With r2SCAN+rVV10, we obtain for the reaction O-H* + HfI4 → O-HfI3* + HI at a full inhibitor layer of trimethoxy(propyl)silane (bound by Si(nPr)(OMe)3 + H* → SiC5H13O2* + CH4O; 2.5 per nm²) on amorphous HfO2 surface with an OH density of 6.7 nm⁻² (1.19 nm² of surface per supercell) (remark: not checked against measurements; one patch of a glass that a learned potential made) an energy of the adsorbed products relative to the separated reactants of -0.81 eV.

With optB88-vdW//r2SCAN+rVV10, we obtain for the reaction Et2S2 → C2H5S* + C2H5S* (Et2S2 = diethyl disulfide) on bare W(110) (1.13 nm² cell) (remark: not checked against measurements) an energy change from isolated reactants to adsorbed products, surface annealed of -4.85 eV.

Calculations on the reaction toluidine → C7H8N* + H* (by N-H scission; toluidine = p-toluidine) on Ru(0001) (clean surface) (1.01 nm² of surface per supercell) with rev-vdW-DF2//r2SCAN+rVV10 (remark: not checked against measurements) yield an energy change from isolated reactants to adsorbed products, surface annealed of -3.12 eV.

With RPBE//rev-vdW-DF2, we obtain for CCCHCHCHO(ads) → CHCHCHCC(ads) + O(ads) on the Cu(111) surface (remark: not checked against measurements) a reaction energy with each species adsorbed separately of 0.97 eV.

With rev-vdW-DF2, we obtain for dissociation of adsorbed SiBrCl3 into SiCl3* and Br* on Si-terminated Mo5Si3(110) (remark: not checked against measurements) a reaction energy with each species adsorbed separately of -1.81 eV.

Calculations on dissociation of adsorbed AlHF into AlF* and H* on Al-terminated Al3Ta(110) with RPBE//rev-vdW-DF2 (remark: this method puts whole depositions too far uphill) yield a reaction energy with each species adsorbed separately of 0.51 eV.

With rev-vdW-DF2, we obtain for H atom transfer from adsorbed CH3CCH2 to the Si-terminated C54-TiSi2(111) surface, leaving CH3CCH* (remark: not checked against measurements) a reaction energy with each species adsorbed separately of -0.06 eV.

With RPBE//rev-vdW-DF2, we obtain for SiHCl2(ads) → SiCl2(ads) + H(ads) on the Ir(111) surface (remark: not checked against measurements) a reaction energy with each species adsorbed separately of -0.89 eV.

Calculations on the reaction N-H* + MoO2Cl2 → N-MoO2Cl* + HCl at a full inhibitor layer of hexafluoroacetylacetone (enol) (bound by Hhfac + NH2* → C5HO2F6* + NH3; 1.7 per nm²), less one molecule per cell, on amorphous Si3N4 with 4.3 NH2 and 4.3 NH per nm² (1.16 nm² cell) with rev-vdW-DF2//r2SCAN+rVV10 (remark: not checked against measurements; its edge-sharing tetrahedra may be unusually reactive; one patch of a glass that a learned potential made; the slab has a lower form) yield a reaction energy including product desorption, relative to the separated reactants of -0.08 eV.

Calculations on the reaction Ta(NH2)I5* + H* → Ta(NH2)I4* + HI* on N-terminated ε-TaN(10-11) with optB88-vdW//rev-vdW-DF2 (remark: this method puts whole depositions too far uphill) yield a reaction energy with each species adsorbed separately of -1.10 eV.

Calculations on the reaction MoCl5 → MoCl4* + Cl* at a full inhibitor layer of acetylacetone (enol) (bound by Hacac + OH* → C5H7O2* + H2O; 3.0 per nm²), less one molecule per cell, on hydroxylated m-ZrO2(-111) with 4.5 bridging OH/nm² (1.33 nm² of surface per supercell) with rev-vdW-DF2//r2SCAN+rVV10 (remark: not checked against measurements; the reference layer relaxed to a lower form) yield an energy of the adsorbed products relative to the separated reactants of -1.52 eV.

With rev-vdW-DF2, we obtain for splitting of Al(C2H5)3* into Al(C2H5)2* + C2H5* on the mixed aluminum/cobalt-terminated CoAl(110) surface (remark: this method puts whole depositions too far uphill) a reaction energy with each species adsorbed separately of -0.58 eV.